r2SCAN run on Ca2AlF7 (Pnma, No. 62) finished: elastic tensor component C11 = 139 GPa, elastic tensor component C12 = 25.4 GPa, elastic tensor component C13 = 45.9 GPa, elastic tensor component C22 = 175 GPa, elastic tensor component C23 = 43.4 GPa, elastic tensor component C33 = 166 GPa
r2SCAN+rVV10 run on K2ThSe3 (C2/m, No. 12) finished: calculated SOC-corrected minimum direct gap = 2.95 eV
r2SCAN+rVV10 run on Y8AgGe3Te4 (R-3m, No. 166) finished: average imaginary part of the interband relative permittivity (800–2500 nm) = 14
r2SCAN+rVV10 run on C30H24F8N4O8 (P-1) finished: first-neighbor distance r(H–N) = 1.04 Å, first-neighbor distance r(C–H) = 1.08 Å, first-neighbor distance r(H–O) = 1.12 Å, first-neighbor distance r(C–O) = 1.22 Å, first-neighbor distance r(C–F) = 1.33 Å, first-neighbor distance r(C–N) = 1.34 Å